Crystal, System, Method, Remark, Result
isolated neutral Se–Y diatomic system, "lowest state found, referenced to the free atoms", scalar-relativistic CCSD(T), not checked against measurements, interaction energy (1.8 Å apart) 3.012 eV; interaction energy (2 Å apart) -1.986 eV; interaction energy (2.2 Å apart) -4.076 eV
isolated neutral He–Mg diatomic system, "lowest state found, referenced to the free atoms", scalar-relativistic LDA, not checked against measurements, interaction energy (2 Å apart) 0.562 eV; interaction energy (2.2 Å apart) 0.349 eV; interaction energy (2.4 Å apart) 0.209 eV; interaction energy (2.6 Å apart) 0.118 eV; interaction energy (2.8 Å apart) 0.062 eV; interaction energy (3 Å apart) 0.028 eV
isolated neutral Br–Ba diatomic system, "lowest state found, referenced to the free atoms", scalar-relativistic r2SCAN, not checked against measurements, interaction energy (1.3 Å apart) 80.50 eV; interaction energy (1.4 Å apart) 56.19 eV; interaction energy (1.5 Å apart) 38.93 eV; interaction energy (1.6 Å apart) 26.48 eV; interaction energy (1.8 Å apart) 10.95 eV; interaction energy (2 Å apart) 2.860 eV
isolated neutral Be–B diatomic system, "lowest state found, referenced to the free atoms", scalar-relativistic CCSD(T), not checked against measurements, interaction energy (0.25 Å apart) 385.5 eV; interaction energy (0.3 Å apart) 262.6 eV; interaction energy (0.35 Å apart) 184.4 eV; interaction energy (0.4 Å apart) 133.3 eV; interaction energy (0.45 Å apart) 99.10 eV; interaction energy (0.5 Å apart) 75.79 eV
isolated neutral Cl–Te diatomic system, "lowest state found, referenced to the free atoms", scalar-relativistic Hartree-Fock, not checked against measurements, interaction energy (2 Å apart) 0.114 eV; interaction energy (2.2 Å apart) -1.108 eV
isolated neutral Al–Nb diatomic system, "lowest state found, referenced to the free atoms", scalar-relativistic PBE0, not checked against measurements, interaction energy (1.1 Å apart) 68.03 eV; interaction energy (1.2 Å apart) 44.11 eV; interaction energy (1.3 Å apart) 28.69 eV; interaction energy (1.4 Å apart) 18.84 eV; interaction energy (1.5 Å apart) 12.20 eV; interaction energy (1.6 Å apart) 7.697 eV
an isolated pair of neutral Sr and Pt atoms, "lowest electronic state found, relative to the separate atoms", scalar-relativistic PBE0, not checked against measurements, interaction energy (0.35 Å apart) 10034.4 eV; interaction energy (0.4 Å apart) 6912.2 eV; interaction energy (0.45 Å apart) 4858.5 eV; interaction energy (0.5 Å apart) 3443.0 eV; interaction energy (0.6 Å apart) 1840.7 eV; interaction energy (0.7 Å apart) 1065.3 eV
isolated neutral B–Kr diatomic system, "lowest state found, referenced to the free atoms", scalar-relativistic LDA, not checked against measurements, interaction energy (0.9 Å apart) 66.35 eV; interaction energy (1 Å apart) 42.78 eV; interaction energy (1.1 Å apart) 27.44 eV; interaction energy (1.2 Å apart) 17.60 eV; interaction energy (1.3 Å apart) 11.34 eV; interaction energy (1.4 Å apart) 7.371 eV
an isolated pair of neutral Li and Ga atoms, "lowest electronic state found, relative to the separate atoms", scalar-relativistic MP2, not checked against measurements, interaction energy (0.3 Å apart) 770.7 eV; interaction energy (0.35 Å apart) 531.2 eV; interaction energy (0.4 Å apart) 383.2 eV; interaction energy (0.45 Å apart) 285.5 eV; interaction energy (0.5 Å apart) 216.7 eV; interaction energy (0.6 Å apart) 127.1 eV
isolated neutral Rb–Mo diatomic system, "lowest state found, referenced to the free atoms", scalar-relativistic LDA, not checked against measurements, interaction energy (1.4 Å apart) 36.11 eV; interaction energy (1.5 Å apart) 23.90 eV; interaction energy (1.6 Å apart) 15.60 eV; interaction energy (1.8 Å apart) 6.531 eV; interaction energy (2 Å apart) 2.829 eV; interaction energy (2.2 Å apart) 1.063 eV
isolated neutral Mn–Y diatomic system, "lowest state found, referenced to the free atoms", scalar-relativistic CCSD(T), not checked against measurements, interaction energy (0.9 Å apart) 174.7 eV; interaction energy (1 Å apart) 104.1 eV; interaction energy (1.1 Å apart) 63.28 eV; interaction energy (1.2 Å apart) 38.67 eV; interaction energy (1.3 Å apart) 23.47 eV; interaction energy (1.4 Å apart) 14.17 eV
isolated neutral Na–S diatomic system, "lowest state found, referenced to the free atoms", scalar-relativistic ωB97M-V, not checked against measurements, interaction energy (1.5 Å apart) 5.862 eV; interaction energy (1.6 Å apart) 3.327 eV; interaction energy (1.8 Å apart) 0.160 eV; interaction energy (2 Å apart) -1.477 eV; interaction energy (2.2 Å apart) -2.370 eV
isolated neutral Cu–Rh diatomic system, "lowest state found, referenced to the free atoms", scalar-relativistic CCSD(T), "not checked against measurements; less sure, as one determinant describes the pair poorly", interaction energy (0.5 Å apart) 2022.9 eV
isolated neutral Sc–Mo diatomic system, "lowest state found, referenced to the free atoms", scalar-relativistic PBE0, not checked against measurements, interaction energy (1.2 Å apart) 41.85 eV; interaction energy (1.3 Å apart) 24.84 eV; interaction energy (1.4 Å apart) 14.06 eV; interaction energy (1.5 Å apart) 7.435 eV; interaction energy (1.6 Å apart) 3.574 eV; interaction energy (1.8 Å apart) -0.183 eV
isolated neutral Li–Mg diatomic system, "lowest state found, referenced to the free atoms", scalar-relativistic LDA, not checked against measurements, interaction energy (0.6 Å apart) 84.37 eV; interaction energy (0.7 Å apart) 51.68 eV; interaction energy (0.8 Å apart) 32.83 eV; interaction energy (0.9 Å apart) 21.82 eV; interaction energy (1 Å apart) 15.24 eV; interaction energy (1.1 Å apart) 11.15 eV
isolated neutral Al–Rb diatomic system, "lowest state found, referenced to the free atoms", scalar-relativistic r2SCAN, not checked against measurements, interaction energy (0.2 Å apart) 9110.1 eV; interaction energy (0.25 Å apart) 5677.9 eV; interaction energy (0.3 Å apart) 3698.5 eV; interaction energy (0.35 Å apart) 2525.2 eV; interaction energy (0.4 Å apart) 1802.8 eV; interaction energy (0.45 Å apart) 1334.6 eV
an isolated pair of neutral V and Zr atoms, "lowest electronic state found, relative to the separate atoms", scalar-relativistic r2SCAN, not checked against measurements; r2SCAN's free V atom has a configuration that isn't the lowest in CCSD(T); r2SCAN's free Zr atom has a configuration that isn't the lowest in CCSD(T), interaction energy (1.5 Å apart) 5.480 eV; interaction energy (1.6 Å apart) 1.570 eV; interaction energy (1.8 Å apart) -1.591 eV; interaction energy (2 Å apart) -2.143 eV
an isolated pair of neutral Ag and Hg atoms, "lowest electronic state found, relative to the separate atoms", scalar-relativistic r2SCAN, not checked against measurements, interaction energy (2.6 Å apart) -0.373 eV
isolated neutral K–Sc diatomic system, "lowest state found, referenced to the free atoms", scalar-relativistic Hartree-Fock, not checked against measurements, interaction energy (1.1 Å apart) 68.54 eV; interaction energy (1.2 Å apart) 49.13 eV; interaction energy (1.3 Å apart) 35.83 eV; interaction energy (1.4 Å apart) 26.24 eV; interaction energy (1.5 Å apart) 19.30 eV; interaction energy (1.6 Å apart) 14.24 eV
isolated neutral S–Mn diatomic system, "lowest state found, referenced to the free atoms", scalar-relativistic Hartree-Fock, not checked against measurements, interaction energy (1.1 Å apart) 44.77 eV; interaction energy (1.2 Å apart) 29.90 eV; interaction energy (1.3 Å apart) 20.20 eV; interaction energy (1.4 Å apart) 13.57 eV; interaction energy (1.5 Å apart) 8.563 eV; interaction energy (1.6 Å apart) 4.999 eV
isolated neutral In–W diatomic system, "lowest state found, referenced to the free atoms", scalar-relativistic ωB97M-V, not checked against measurements, interaction energy (0.9 Å apart) 435.4 eV; interaction energy (1 Å apart) 273.2 eV
isolated neutral Nb–Sb diatomic system, "lowest state found, referenced to the free atoms", scalar-relativistic PBE0, not checked against measurements, interaction energy (0.35 Å apart) 8264.2 eV; interaction energy (0.4 Å apart) 5666.3 eV; interaction energy (0.45 Å apart) 4051.6 eV; interaction energy (0.5 Å apart) 3005.9 eV; interaction energy (0.6 Å apart) 1734.0 eV; interaction energy (0.7 Å apart) 1014.6 eV
isolated neutral P–Ar diatomic system, "lowest state found, referenced to the free atoms", scalar-relativistic ωB97M-V, not checked against measurements, interaction energy (0.45 Å apart) 903.6 eV; interaction energy (0.5 Å apart) 674.2 eV; interaction energy (0.6 Å apart) 404.9 eV; interaction energy (0.7 Å apart) 264.0 eV; interaction energy (0.8 Å apart) 181.4 eV; interaction energy (0.9 Å apart) 124.7 eV
an isolated pair of neutral Rh and W atoms, "lowest electronic state found, relative to the separate atoms", scalar-relativistic MP2, "not checked against measurements; lacks spin-orbit coupling, which matters here", interaction energy (1.1 Å apart) 132.6 eV; interaction energy (1.2 Å apart) 77.95 eV; interaction energy (1.3 Å apart) 44.12 eV; interaction energy (1.4 Å apart) 23.29 eV